First-principles data

α-LiMgP by ensemble Monte Carlo (on r²SCAN's valleys corrected by HSE06) → drop in electron drift velocity from its peak to its value at twice the peak field 20 %, electron v_d,max 1.67 10⁷ cm/s, field E at which electron v_d reaches 90% of v_max 130 kV/cm, Monte Carlo electron mobility along the field 330 cm²/(V s), field E_peak of maximum electron drift velocity 190 kV/cm, electron ⟨E⟩ at 100 kV/cm 0.094 eV
ordered In₀.₇₅Ga₀.₂₅P in I-42m, tetragonal by ensemble Monte Carlo (on r²SCAN's valleys corrected by HSE06) → drop in electron drift velocity from its peak to its value at twice the peak field 30 %, electron v_d,max 2.30 10⁷ cm/s, field E at which electron v_d reaches 90% of v_max 9.1 kV/cm, Monte Carlo electron mobility along the field 4200 cm²/(V s), field E_peak of maximum electron drift velocity 13 kV/cm, electron ⟨E⟩ at 100 kV/cm 0.787 eV
GeSiSe₃ in C2/m, monoclinic by ensemble Monte Carlo (on r²SCAN's valleys corrected by HSE06) → drop in electron drift velocity from its peak to its value at twice the peak field 20 %, electron v_d,max 1.42 10⁷ cm/s, field E at which electron v_d reaches 90% of v_max 60 kV/cm, Monte Carlo electron mobility along the field 330 cm²/(V s), field E_peak of maximum electron drift velocity 89 kV/cm, electron ⟨E⟩ at 100 kV/cm 0.208 eV
ordered Ge₀.₇₅Si₀.₂₅S₂ in P-42m, tetragonal by ensemble Monte Carlo (on r²SCAN's valleys corrected by HSE06) → drop in electron drift velocity from its peak to its value at twice the peak field 7 %, electron v_d,max 1.16 10⁷ cm/s, field E at which electron v_d reaches 90% of v_max 87 kV/cm, Monte Carlo electron mobility along the field 220 cm²/(V s), electron ⟨E⟩ at 100 kV/cm 0.097 eV, average electron transit velocity for the first 50 nm traveled in a 100 kV/cm field 1.08 10⁷ cm/s
pyrite-type SnO₂ in Pa-3, cubic by ensemble Monte Carlo (on r²SCAN's valleys corrected by HSE06) → drop in electron drift velocity from its peak to its value at twice the peak field 30 %, electron v_d,max 2.85 10⁷ cm/s, field E at which electron v_d reaches 90% of v_max 210 kV/cm, Monte Carlo electron mobility along the field 290 cm²/(V s), field E_peak of maximum electron drift velocity 270 kV/cm, electron ⟨E⟩ at 300 kV/cm 1.044 eV
ordered Cd₀.₅Zn₀.₅GeP₂ in I-4, tetragonal by ensemble Monte Carlo (on r²SCAN's valleys corrected by HSE06) → drop in electron drift velocity from its peak to its value at twice the peak field 13 %, electron v_d,max 0.95 10⁷ cm/s, field E at which electron v_d reaches 90% of v_max 19 kV/cm, Monte Carlo electron mobility along the field 860 cm²/(V s), electron ⟨E⟩ at 100 kV/cm 0.224 eV, average electron transit velocity for the first 50 nm traveled in a 100 kV/cm field 1.00 10⁷ cm/s